rock-salt MgO supercell with 1 of its 16 Mg atoms replaced by Zn, stress-free, space group Im-3m by r²SCAN+rVV10 (remark: not checked against measurements) -> effective coordination number of Zn 6, maximum displacement of zinc atoms from their ideal sites 0.00 Å, maximum displacement of oxygen atoms from their ideal sites 0.03 Å